| formula | symmetry | case | method | remark | result | experimental value |
|---|---|---|---|---|---|---|
| Mn3Co20C6 | Fm-3m | - | PBE | - | formation energy from the elements 0.1 eV/atom | - |
| ordered AlAs0.5Sb0.5 | P-4m2 | -2% biaxial strain in the (001) plane | r2SCAN | - | total energy per atom referenced to zero strain 6.951 meV/atom; avg. in-plane stress (+ = tension) -2.179 GPa | - |
| Hf4ZrW3C8 | Cm | +2.4% biaxial strain in the (001) plane, other dimensions held | PBEsol | - | calculated bandgap energy 0.0 eV | - |
| Hg4SSe2Te | P3m1 | - | PBEsol | doubtful | VRH shear modulus G 10.23 GPa; E_Hill 28.69 GPa; elastic constant C11 61.15 GPa; elastic constant C12 48.73 GPa; elastic constant C13 35.44 GPa; elastic constant C33 81.19 GPa | - |
| MgCd3S2Se2 | Amm2 | -1.2% biaxial strain in the (010) plane | revPBE+D3(BJ) | - | calculated minimum direct band gap 1.303 eV | - |
| spinel Y2CdS4 | - | - | LDA | - | V/N 24 Å³ per atom | - |
| Pb3ZrSn2O9 | Pmm2 | - | PET-OMAD-S (machine-learned potential) | - | V/N 14 Å³ per atom | - |
| Mn3Pd3AsP2 | P-62m | on the lattice of Mn3Ni3AsP2 | PBE | - | calculated bandgap energy 0.0 eV | - |
| Al3PAs2 | Cc | - | PET-OMAD-S (machine-learned potential) | - | V/N 22 Å³ per atom | - |
| CoCu3AgCd3 | P4mm | - | WC | not the ground state | electronic DOS in a window of about ±0.2 eV centered on the Fermi energy 0.562 states/eV per atom; spin polarisation near the Fermi level -39.02 %; max. atomic spin moment ms 1.358 μB | - |
| CuPt-ordered Ga2PAs | R3m | at 1 GPa | LDA | - | calculated minimum direct band gap 1.121 eV | GaP0.5As0.5 (alloy, F-43m): smallest direct gap 2.04 eV (polycrystal, 1e+17 carriers per cm³, 300 K, electroreflectance) |
| Si8CGe7 | C2 | +1.5% biaxial strain in the (001) plane, other dimensions held | AM05 | - | electron effective mass 0.28 m0 | - |